DFT results

compound; space group; method; bulk modulus [GPa]
Hf₂Pd₃Ti; No. 65; DFT-r2SCAN; 148
CeMo₂O₉Sb; No. 15; r2SCAN+U; 44
As₂La₆P₃S; No. 12; r2SCAN+rVV10; 78
BHfIrRh₂; No. 123; DFT-r2SCAN; 256
ordered ScSe₀.₈S₀.₂; No. 71; DFT-r2SCAN; 91
Al₄MnNi₁₅; No. 123; DFT-r2SCAN; 198
Ag₆GeO₈Se; No. 141; DFT-r2SCAN; 77
Co₂Ni₉Zn; No. 123; DFT-r2SCAN; 208
ordered CdTe₀.₅S₀.₅; No. 122; r2SCAN+rVV10; 52
CoPt₂; No. 62; DFT-r2SCAN; 242
Pr4NS3Cl3; P63mc; DFT-r2SCAN; 62
BaAg2SiTe2S2; C2; r2SCAN+rVV10; 38